Simulation summary

formula & symmetry & functional & atomic volume [A^3/atom] \\
\hline
orthorhombic iron aluminum boride Fe₃Al₂B₂ & #65 & MACE-MPA-0 (machine-learned potential) & 9.6 \\